Computed values

V2Cu2C (space group R-3m, no. 166) by r²SCAN+D3(BJ)-ATM -> average volume per atom 11.4 Å^3/atom